DFT results

We ran DFT-HSE06 on MgIn2HfO6 [#148] (-0.5% uniaxial deformation along [1-100]) and found that its CBM effective mass is 0.35 m_e.

When NbIrPb [#216] is calculated with MN15-L, the CBM effective mass is 0.22 m_e.

We ran DFT-HSE06 on KBaP [F-43m] and found that its CBM effective mass is 0.27 m_e.

When BeSnPAs [#24] is calculated with DFT-r2SCAN, the CBM effective mass is 0.30 m_e.

When ordered MgSnTe0.75S0.25Se [#1] is calculated with DFT-PBEsol (remark: doubtful: the gap is so narrow that the bands may be inverted), the CBM effective mass is 0.23 m_e.

We ran DFT-r2SCAN on Mg2Y2O5 [#194] (in the Mg2Sc2O5 lattice) and found that its CBM effective mass is 0.57 m_e.

When RaMgSbH [#156] is calculated with r²SCAN+SOC, the CBM effective mass is 0.29 m_e.

When MgTiN2 [#166] is calculated with DFT-r2SCAN, the CBM effective mass is 0.46 m_e.